PBEsol predicts that IrCu11 in P-62m has a ΔHf of 0.05 eV atom⁻¹.
PBEsol predicts that CrNi3Te4 in R3m (120° spin spiral) (remark: doubtful) has an energy relative to the ferromagnetically initialized state of 36.83 meV per Cr atom.
PBEsol predicts that V7Cr6 in R-3m has a DOS within ~0.4 eV of EF of 1.017 states/eV per atom.
r2SCAN+rVV10 gives SnGeSeTe in R3m a mean atomic volume of 27.2 Å³ per atom.
r2SCAN predicts that Zr2PtPd in P21/m has a ΔHf of -0.98 eV atom⁻¹.
PBEsol+SOC predicts that Ti2PtAl3 in P63/mmc (under biaxial strain of +3% in the (0001) plane, other dimensions fixed) has a DOS within ~0.4 eV of EF of 0.922 states/eV per atom, a maximum spin magnetic moment on a single atom of 0.426 μ_B and a maximum on-site orbital magnetic moment (absolute value) of 0.006 μ_B.
PBEsol gives Sr2Rh2GeSi in P4mm a DOS within ~0.2 eV of EF of 0.528 states/eV per atom, a Hill-averaged shear modulus GH of 31.02 GPa, a Young's modulus (Voigt–Reuss–Hill average) of 73.05 GPa, a single-crystal elastic constant C11 of 128.5 GPa, a single-crystal elastic constant C12 of 47.73 GPa and a single-crystal elastic constant C13 of 21.61 GPa.
HSEsol predicts that Ir6Al5Si in Cmmm (at the lattice parameters of Co6Al5Si) has a theoretical band-gap energy of 0.00 eV.